First-principles data

r²SCAN+rVV10 run on Rb6AuBr5 (C2/m) finished: average atomic basin volume of rubidium from Bader analysis = 29.6 Å^3, average atomic basin volume of gold from Bader analysis = 52.7 Å^3, average atomic basin volume of bromine from Bader analysis = 48.9 Å^3
r2SCAN meta-GGA run on Nb3Zn3N (Fd-3m) finished: average atomic basin volume of niobium from Bader analysis = 15.0 Å^3, average atomic basin volume of zinc from Bader analysis = 14.4 Å^3, average atomic basin volume of nitrogen from Bader analysis = 9.9 Å^3
r2SCAN meta-GGA run on Y2Cu4GeSi3 (P-4m2) finished: average atomic basin volume of yttrium from Bader analysis = 15.1 Å^3, average atomic basin volume of copper from Bader analysis = 14.6 Å^3, average atomic basin volume of germanium from Bader analysis = 17.8 Å^3, average atomic basin volume of silicon from Bader analysis = 17.6 Å^3
r2SCAN meta-GGA run on VPdAu2 (P21/m) finished: average atomic basin volume of vanadium from Bader analysis = 10.8 Å^3, average atomic basin volume of palladium from Bader analysis = 16.7 Å^3, average atomic basin volume of gold from Bader analysis = 18.5 Å^3
r2SCAN meta-GGA run on Zr3PdPt2Zn2In (Amm2) finished: average atomic basin volume of zirconium from Bader analysis = 14.1 Å^3, average atomic basin volume of palladium from Bader analysis = 20.5 Å^3, average atomic basin volume of platinum from Bader analysis = 25.1 Å^3, average atomic basin volume of zinc from Bader analysis = 15.0 Å^3, average atomic basin volume of indium from Bader analysis = 19.7 Å^3
r2SCAN meta-GGA run on Y8CSe3S4 (R-3m) finished: average atomic basin volume of yttrium from Bader analysis = 15.4 Å^3, average atomic basin volume of carbon from Bader analysis = 22.4 Å^3, average atomic basin volume of selenium from Bader analysis = 30.2 Å^3, average atomic basin volume of sulfur from Bader analysis = 27.9 Å^3
r²SCAN+rVV10 run on ordered Sr0.5Ca0.5Te (P4/mmm) finished: average atomic basin volume of strontium from Bader analysis = 19.7 Å^3, average atomic basin volume of calcium from Bader analysis = 15.6 Å^3, average atomic basin volume of tellurium from Bader analysis = 51.6 Å^3
r2SCAN meta-GGA run on Ir3Te2Se4 (C2/m) finished: average atomic basin volume of iridium from Bader analysis = 18.7 Å^3, average atomic basin volume of tellurium from Bader analysis = 23.8 Å^3, average atomic basin volume of selenium from Bader analysis = 20.9 Å^3
r²SCAN+rVV10 run on Ag3Br2Cl3 (Cm) finished: average atomic basin volume of silver from Bader analysis = 18.2 Å^3, average atomic basin volume of bromine from Bader analysis = 31.9 Å^3, average atomic basin volume of chlorine from Bader analysis = 27.4 Å^3
r2SCAN meta-GGA run on YMnRhSi2 (I-4m2) finished: average atomic basin volume of yttrium from Bader analysis = 14.8 Å^3, average atomic basin volume of manganese from Bader analysis = 12.4 Å^3, average atomic basin volume of rhodium from Bader analysis = 20.1 Å^3, average atomic basin volume of silicon from Bader analysis = 17.3 Å^3
r2SCAN meta-GGA run on Ca3(PO4)2 (R-3m) finished: average atomic basin volume of calcium from Bader analysis = 11.6 Å^3, average atomic basin volume of phosphorus from Bader analysis = 2.6 Å^3, average atomic basin volume of oxygen from Bader analysis = 13.5 Å^3
r2SCAN meta-GGA run on Mg2Pt4Al3 (Cmce) finished: average atomic basin volume of magnesium from Bader analysis = 6.1 Å^3, average atomic basin volume of platinum from Bader analysis = 29.4 Å^3, average atomic basin volume of aluminum from Bader analysis = 5.8 Å^3
r2SCAN meta-GGA run on KTbCr2O8 (P212121) finished: average atomic basin volume of potassium from Bader analysis = 20.7 Å^3, average atomic basin volume of terbium from Bader analysis = 13.4 Å^3, average atomic basin volume of chromium from Bader analysis = 7.1 Å^3, average atomic basin volume of oxygen from Bader analysis = 16.0 Å^3
r2SCAN meta-GGA run on Sr2RhIrO6 (C2/m) finished: average atomic basin volume of strontium from Bader analysis = 14.6 Å^3, average atomic basin volume of rhodium from Bader analysis = 11.6 Å^3, average atomic basin volume of iridium from Bader analysis = 12.2 Å^3, average atomic basin volume of oxygen from Bader analysis = 11.5 Å^3
r²SCAN+rVV10 run on RaLaCuS3 (Cmcm) finished: average atomic basin volume of radium from Bader analysis = 30.2 Å^3, average atomic basin volume of lanthanum from Bader analysis = 20.4 Å^3, average atomic basin volume of copper from Bader analysis = 14.2 Å^3, average atomic basin volume of sulfur from Bader analysis = 29.7 Å^3
r2SCAN meta-GGA run on La2Cu2GeSi (P-6m2) finished: average atomic basin volume of lanthanum from Bader analysis = 22.4 Å^3, average atomic basin volume of copper from Bader analysis = 17.8 Å^3, average atomic basin volume of germanium from Bader analysis = 25.4 Å^3, average atomic basin volume of silicon from Bader analysis = 25.0 Å^3
r²SCAN+rVV10 run on Tl2BiNpS4 (P2/m) finished: average atomic basin volume of thallium from Bader analysis = 30.0 Å^3, average atomic basin volume of bismuth from Bader analysis = 22.1 Å^3, average atomic basin volume of neptunium from Bader analysis = 21.1 Å^3, average atomic basin volume of sulfur from Bader analysis = 28.3 Å^3
r2SCAN meta-GGA run on EuInGe2O7 (C2) finished: average atomic basin volume of europium from Bader analysis = 15.7 Å^3, average atomic basin volume of indium from Bader analysis = 12.2 Å^3, average atomic basin volume of germanium from Bader analysis = 7.8 Å^3, average atomic basin volume of oxygen from Bader analysis = 15.3 Å^3
r2SCAN meta-GGA run on Ti8O2N3 (C2/m) finished: average atomic basin volume of titanium from Bader analysis = 11.8 Å^3, average atomic basin volume of oxygen from Bader analysis = 10.2 Å^3, average atomic basin volume of nitrogen from Bader analysis = 11.3 Å^3
r2SCAN meta-GGA run on CoRuAlGe (F-43m) finished: average atomic basin volume of cobalt from Bader analysis = 13.0 Å^3, average atomic basin volume of ruthenium from Bader analysis = 19.2 Å^3, average atomic basin volume of aluminum from Bader analysis = 4.9 Å^3, average atomic basin volume of germanium from Bader analysis = 12.8 Å^3
r²SCAN+rVV10 run on Ba6IrP2Br3 (C2/m) finished: average atomic basin volume of barium from Bader analysis = 29.3 Å^3, average atomic basin volume of iridium from Bader analysis = 39.5 Å^3, average atomic basin volume of phosphorus from Bader analysis = 42.0 Å^3, average atomic basin volume of bromine from Bader analysis = 43.0 Å^3
r2SCAN meta-GGA run on BaNi2Ga2 (P21/c) finished: average atomic basin volume of barium from Bader analysis = 26.4 Å^3, average atomic basin volume of nickel from Bader analysis = 17.2 Å^3, average atomic basin volume of gallium from Bader analysis = 19.7 Å^3
r2SCAN meta-GGA run on La4CuSn8 (Pmm2) finished: average atomic basin volume of lanthanum from Bader analysis = 24.4 Å^3, average atomic basin volume of copper from Bader analysis = 17.1 Å^3, average atomic basin volume of tin from Bader analysis = 31.9 Å^3
r2SCAN meta-GGA run on Hf2ZrPt4Sb4 (I-42m) finished: average atomic basin volume of hafnium from Bader analysis = 14.2 Å^3, average atomic basin volume of zirconium from Bader analysis = 14.4 Å^3, average atomic basin volume of platinum from Bader analysis = 26.2 Å^3, average atomic basin volume of antimony from Bader analysis = 26.4 Å^3
r²SCAN+rVV10 run on BaAgBi (P-6m2) finished: average atomic basin volume of barium from Bader analysis = 29.7 Å^3, average atomic basin volume of silver from Bader analysis = 28.8 Å^3, average atomic basin volume of bismuth from Bader analysis = 40.9 Å^3
r2SCAN meta-GGA run on Y4Ir3Au (P4/mmm) finished: average atomic basin volume of yttrium from Bader analysis = 14.1 Å^3, average atomic basin volume of iridium from Bader analysis = 27.6 Å^3, average atomic basin volume of gold from Bader analysis = 26.2 Å^3
r2SCAN meta-GGA run on MgZnRhO4 (Imma) finished: average atomic basin volume of magnesium from Bader analysis = 4.4 Å^3, average atomic basin volume of zinc from Bader analysis = 10.8 Å^3, average atomic basin volume of rhodium from Bader analysis = 10.9 Å^3, average atomic basin volume of oxygen from Bader analysis = 12.3 Å^3
r2SCAN meta-GGA run on Ni4CuSb (C2/m) finished: average atomic basin volume of nickel from Bader analysis = 11.3 Å^3, average atomic basin volume of copper from Bader analysis = 11.0 Å^3, average atomic basin volume of antimony from Bader analysis = 16.2 Å^3
r2SCAN meta-GGA run on BaMg2PtAg (I4mm) finished: average atomic basin volume of barium from Bader analysis = 27.4 Å^3, average atomic basin volume of magnesium from Bader analysis = 8.4 Å^3, average atomic basin volume of platinum from Bader analysis = 41.4 Å^3, average atomic basin volume of silver from Bader analysis = 37.1 Å^3
r²SCAN+U run on PdVF6 (P-1) finished: average atomic basin volume of palladium from Bader analysis = 14.6 Å^3, average atomic basin volume of vanadium from Bader analysis = 6.5 Å^3, average atomic basin volume of fluorine from Bader analysis = 13.7 Å^3
r²SCAN+rVV10 run on CsKGeTe3 (P-1) finished: average atomic basin volume of cesium from Bader analysis = 40.8 Å^3, average atomic basin volume of potassium from Bader analysis = 24.1 Å^3, average atomic basin volume of germanium from Bader analysis = 20.8 Å^3, average atomic basin volume of tellurium from Bader analysis = 53.3 Å^3
r2SCAN meta-GGA run on NaUO2(AsO4) (P-1) finished: average atomic basin volume of sodium from Bader analysis = 8.9 Å^3, average atomic basin volume of uranium from Bader analysis = 15.0 Å^3, average atomic basin volume of arsenic from Bader analysis = 8.0 Å^3, average atomic basin volume of oxygen from Bader analysis = 17.9 Å^3